{"formula": "OH-terminated α-cristobalite SiO2(101) with 4.9 OH nm⁻² as single silanols", "case": "reaction O-Zr(MeCp)2(OMe)* + NH3 → O-Zr(MeCp)2(NH2)* + MeOH (co-reactant's ligand exchange; following O-H* + Zr(MeCp)2Me(OMe) → O-Zr(MeCp)2(OMe)* + CH4; the grafted Zr is bonded to one O of the surface), 1.63 nm² surface cell", "xc": "transition-state theory on RPBE//r2SCAN+rVV10", "remark": "r2SCAN+rVV10 missed its lab check on barriers", "lg(r/s⁻¹) per vacant site for reaction from the gas phase at 100 °C and 1 Torr": -6.3, "lg(r/s⁻¹) per vacant site for reaction from the gas phase at 200 °C and 1 Torr": -4.5, "lg(r/s⁻¹) per vacant site for reaction from the gas phase at 300 °C and 1 Torr": -3.3, "lg(r/s⁻¹) per vacant site for reaction from the gas phase at 400 °C and 1 Torr": -2.5, "log_10 k(100 °C) for barrier crossing by the adsorbed reactant (k in s⁻¹)": 2.1}
{"formula": "reaction Hf(N(CH3)2)4(NH3)* → Hf(N(CH3)2)4(NH2)* + H* on Hf/N-terminated HfN(100)", "xc": "rev-vdW-DF2", "remark": "further bonds break past the saddle", "N-H separation at the saddle point for the dissociating bond [Å]": 1.53, "imaginary frequency of the transition state (magnitude, rigid slab) [cm⁻¹]": 873, "total net Bader charge of the adsorbed species in the TS geometry [e]": -1.03, "zero-point vibrational energy correction to the forward reaction barrier [eV]": -0.24}